PET-MAD-S 1.6+D3(BJ) (machine-learned potential) predicts that lithium aluminum disulfide (space group P-4m2) has a lowest optical phonon at the zone centre (negative if imaginary) of 148.7 cm⁻¹.
r²SCAN predicts that CdZnMg4S6 (space group C2/m) (under an applied pressure of 20 GPa) has a lowest optical phonon at the zone centre (negative if imaginary) of 93.02 cm⁻¹, a mean electronic relative permittivity of 5.878 and a long-wavelength refractive index (mean over directions) of 2.424.
PET-OMat-S (machine-learned potential) gives Sc4GaInN6 (space group Cm) a lowest optical phonon at the zone centre (negative if imaginary) of 110.3 cm⁻¹.
MACE-MPA-0 (machine-learned potential) gives Pb5Se3Te2 (space group Immm) (at 4 GPa) a lowest optical phonon at the zone centre (negative if imaginary) of 22.44 cm⁻¹.
HSE06 gives MgBaC2O6 (space group R-3) a lowest optical phonon at the zone centre (negative if imaginary) of 44.79 cm⁻¹.
HISS predicts that silver thiophosphate (space group Pmn21) has a lowest optical phonon at the zone centre (negative if imaginary) of 32.90 cm⁻¹.
r²SCAN predicts that Cu2AuAsTe4 (space group I-42m) has a lowest optical phonon at the zone centre (negative if imaginary) of 35.54 cm⁻¹.
PET-MAD-S 1.6 (machine-learned potential) predicts that GaInZn2Ag4 (space group Cmmm) (uniaxial strain ∥ [001]: +1.5%, transverse dimensions constant) has a lowest optical phonon at the zone centre (negative if imaginary) of 41.38 cm⁻¹.
PBEsol gives Ir5Cr (space group Cmmm) a lowest optical phonon at the zone centre (negative if imaginary) of 118.2 cm⁻¹.
r²SCAN gives Mg2Zn3S5 (space group I-4m2) (on the lattice of Mg2Zn3Se5) a lowest optical phonon at the zone centre (negative if imaginary) of 59.15 cm⁻¹, a mean electronic relative permittivity of 4.726, a long-wavelength refractive index (mean over directions) of 2.174 and a birefringence (extraordinary less ordinary index) of -0.033.
HSE06 predicts that Ru2CaGeAs (space group I4mm) (biaxially strained by +1% in the (100) plane, cell otherwise fixed) has a lowest optical phonon at the zone centre (negative if imaginary) of 144.9 cm⁻¹.
r²SCAN predicts that AgTiZr (space group I4mm) (uniaxial strain ∥ [100]: -1%) has a lowest optical phonon at the zone centre (negative if imaginary) of 121.7 cm⁻¹.